gas-phase DEA reaction SnH₃(SH) + e⁻ → SnH₂(SH) + H⁻ / PBE0-D3(BJ)//ωB97X-D3(BJ) (remark: not checked against measurements) / reaction threshold energy from thermochemistry at 0 K 2.39 eV
gas-phase dissociative ionization e⁻ + n-C3F7OCF=CF2 → n-C3F7⁺ + CF2CFO + 2 e⁻, parent molecule: perfluoro(propyl vinyl ether) / PBE0-D3(BJ)//ωB97X-D3(BJ) / reaction threshold energy from thermochemistry at 0 K 11.08 eV
gas-phase dissociative electron attachment e⁻ + BCl2(NHMe) → BCl2⁻ + NHMe / ωB97M-V//ωB97X-D3(BJ) (remark: not checked against measurements) / reaction threshold energy from thermochemistry at 0 K 4.25 eV
reaction SiH₂(OH)₂(g) + e⁻ → SiH₂(OH)⁺(g) + OH(g) + 2e⁻ / ωB97M-V//ωB97X-D3(BJ) (remark: not checked against measurements) / reaction threshold energy from thermochemistry at 0 K 12.79 eV
gas-phase ion-pair formation e⁻ + TiCl(OMe) → TiCl⁺ + OCH3⁻ + e⁻ / r2SCAN-D4//ωB97X-D3(BJ) (remark: not checked against measurements) / reaction threshold energy from thermochemistry at 0 K 10.47 eV
gas-phase dissociative electron attachment e⁻ + Si(vinyl)2 → Si(vinyl) + C2H3⁻ / r2SCAN-D4//ωB97X-D3(BJ) (remark: not checked against measurements) / reaction threshold energy from thermochemistry at 0 K 2.85 eV
the gas-phase dissociative ionization e⁻ + Si2H5 → SiH3SiH⁺ + H + 2 e⁻ / CCSD(T)//ωB97X-D3(BJ) (remark: not checked against measurements) / reaction threshold energy from thermochemistry at 0 K 11.32 eV
the gas-phase dissociative ionization e⁻ + MoOCl(OiPr) → MoO(OiPr)⁺ + Cl + 2 e⁻ / B2GP-PLYP-D3(BJ)//ωB97X-D3(BJ) (remark: not checked against measurements) / reaction threshold energy from thermochemistry at 0 K 11.76 eV
gas-phase dissociative ionization e⁻ + NiCl2(cod) → NiCl2 + cod⁺ + 2 e⁻, cod: 1,5-cyclooctadiene / B2GP-PLYP-D3(BJ)//ωB97X-D3(BJ) (remark: not checked against measurements) / reaction threshold energy from thermochemistry at 0 K 9.82 eV
gas-phase ion-pair formation e⁻ + ZnMe(NiPr2) → ZnMe⁻ + NiPr2⁺ (rearranged) + e⁻ / ωB97M-V//ωB97X-D3(BJ) (remark: not checked against measurements) / reaction threshold energy from thermochemistry at 0 K 7.39 eV
gas-phase DI channel e⁻ + C₂H₅I → 2e⁻ + CH₃CHI⁺ + H, parent molecule: iodoethane / CCSD(T)//ωB97X-D3(BJ) / reaction threshold energy from thermochemistry at 0 K 11.80 eV
Cl-loss channel forming HfCl(OH)⁻ in DEA to gaseous HfCl₂(OH) / PBE0-D3(BJ)//ωB97X-D3(BJ) (remark: not checked against measurements) / reaction threshold energy from thermochemistry at 0 K 4.46 eV